{"formula": "Si(OH)2F–OSiH3 + H2O (aqueous Si–O cleavage, SiO2 cluster model)", "case": "4 further explicit waters, in pure water, associative path", "xc": "ωB97M-V/SMD//B3LYP-D4", "remark": "this method missed its lab check; the change with temperature is unreliable", "ΔG‡ at 80 °C (maximum rise in G from the reactants or any prior minimum) [kJ mol⁻¹]": 67.3, "log10(k_Eyring/s⁻¹) per bond at 80 °C in pure water": 2.9, "ΔG‡ at 160 °C (maximum rise in G from the reactants or any prior minimum) [kJ mol⁻¹]": 84.7, "log10(k_Eyring/s⁻¹) per bond at 160 °C in pure water": 2.7}
{"formula": "oxidation by aqueous HO2⁻ of the Ge–Ge bond in germanium modeled as a GeH2(GeH3)–GeH3 cluster", "case": "no further explicit waters, etchant at 1 mol/L, one-step oxidation", "xc": "ωB97M-V/SMD//B3LYP-D4", "remark": "this method missed its lab check; the change with temperature is unreliable; with so few waters the barrier may be far off; ωB97M-V's barriers for Ge and SiGe are far above those from measured etch rates", "ΔG‡ at 80 °C (maximum rise in G from the reactants or any prior minimum) [kJ mol⁻¹]": 95.6, "log10 of the reaction rate per bond in 1/s from the Eyring equation at 80 °C with 1 M etchant": -1.3}
{"formula": "the aqueous oxidation of the Ge-Si bond of Ge(OH)3-SiH3 (a cluster model of SiGe) by H2O2 with HCl", "case": "3 further explicit waters, etchant at 1 mol/L, its parts already together, multistep oxidation", "xc": "ωB97M-V/SMD//B3LYP-D4", "remark": "this method missed its lab check; the change with temperature is unreliable; ωB97M-V's barriers for Ge and SiGe are far above those from measured etch rates", "Gibbs energy of activation at 80 °C taken as the largest increase from the reactants or any preceding minimum on or off the reaction path [kJ mol⁻¹]": 93.5, "common logarithm of the transition-state theory (TST) rate per bond per second with 1 molar pre-associated etchant at 80 °C": -1.0}
{"formula": "HF-induced Si-H bond rupture in the SiH2(GeH3)-H cluster of SiGe, with H3O⁺, in water", "case": "3 further explicit waters, etchant at 1 mol/L, its parts already together, direct path with no adduct", "xc": "ωB97M-V/SMD//B3LYP-D4", "remark": "this method missed its lab check; the change with temperature is unreliable", "ΔG‡ at 80 °C (maximum rise in G from the reactants or any prior minimum) [kJ mol⁻¹]": 107.5, "common logarithm of the transition-state theory (TST) rate per bond per second with 1 molar pre-associated etchant at 80 °C": -3.0}
{"formula": "aqueous cleavage of the Ga-O bond of Ga(OH)2(H2O)-OIn(OH)2(H2O) (a cluster model of an oxide of In, Ga, Zn or Sn, such as IGZO or ITO) by HF2⁻", "case": "3 further explicit waters, etchant at 1 mol/L, a path on which the metal first binds the new group", "xc": "ωB97M-V/SMD//B3LYP-D4", "remark": "this method missed its lab check; the change with temperature is unreliable; rough, as its top isn't a saddle; the metal has fewer neighbors than in many solids, so may react far more easily than its film; the metal may hold too few waters; ωB97M-V's barriers on metals are below measured ones; forms with a further bridge, which can be much lower, were left out", "ΔG‡ at 80 °C (maximum rise in G from the reactants or any prior minimum) [kJ mol⁻¹]": 37.2, "log10 of the reaction rate per bond in 1/s from the Eyring equation at 80 °C with 1 M etchant": 7.4}
{"formula": "NH3-assisted hydrolysis of the Si–O bond in the SiO2 cluster model Si(OH)F2-OSi(OH)3 in aqueous solution", "case": "3 further explicit waters, etchant at 1 mol/L, associative path", "xc": "ωB97M-V/SMD//B3LYP-D4", "remark": "this method missed its lab check; the change with temperature is unreliable", "ΔG‡ at 80 °C (maximum rise in G from the reactants or any prior minimum) [kJ mol⁻¹]": 56.5, "log10 of the reaction rate per bond in 1/s from the Eyring equation at 80 °C with 1 M etchant": 4.5}
{"formula": "aqueous reaction of HF with MoO2(OH)-NHMoO2OH (a model cluster for the oxidised surface of molybdenum nitride) that breaks the Mo–N bond", "case": "3 further explicit waters, etchant at 1 mol/L, a path on which the metal first binds the new group", "xc": "ωB97M-V/SMD//B3LYP-D4", "remark": "this method missed its lab check; the change with temperature is unreliable; the metal has fewer neighbors than in many solids, so may react far more easily than its film; the metal may hold too few waters; ωB97M-V's barriers on metals are below measured ones; forms with a further bridge, which can be much lower, were left out", "ΔG‡ at 80 °C (maximum rise in G from the reactants or any prior minimum) [kJ mol⁻¹]": 20.6, "log10 of the reaction rate per bond in 1/s from the Eyring equation at 80 °C with 1 M etchant": 9.8}
{"formula": "hydrolysis of the Si–O bond of Si(OH)2F-OH in aqueous solution", "case": "3 further explicit waters, in pure water, associative path", "xc": "ωB97M-V/SMD//B3LYP-D4", "remark": "this method missed its lab check; the change with temperature is unreliable", "ΔG‡ at 80 °C (maximum rise in G from the reactants or any prior minimum) [kJ mol⁻¹]": 70.5, "log10(k_Eyring/s⁻¹) per bond at 80 °C in pure water": 2.4, "ΔG‡ at 160 °C (maximum rise in G from the reactants or any prior minimum) [kJ mol⁻¹]": 86.7, "log10(k_Eyring/s⁻¹) per bond at 160 °C in pure water": 2.5}